At the optB86b-vdW on r2SCAN geometries level, dissolved Pd in AuAl2 (Fm-3m) (chemical potentials bounded by the elemental phases or spontaneous vacancy formation, competing compounds not considered) (remark: the same calculation in r2SCAN missed its lab check) shows an activation energy for Al-vacancy-mediated diffusion at equilibrium under Au-rich conditions, referenced to the most stable site of 2.25 eV and an equilibrium E_a for Al-vacancy-assisted diffusion from the ground-state site, Al-rich of 4.89 eV.

At the optB86b-vdW on r2SCAN geometries level, dissolved Re in Ni2Al3 (P-3m1) (chemical potentials bounded by the elemental phases or spontaneous vacancy formation, competing compounds not considered) (remark: the same calculation in r2SCAN missed its lab check; this route is in doubt) shows an activation energy for Al-vacancy-mediated diffusion at equilibrium under Ni-rich conditions, referenced to the most stable site of 2.94 eV and an equilibrium E_a for Al-vacancy-assisted diffusion from the ground-state site, Al-rich of 5.79 eV.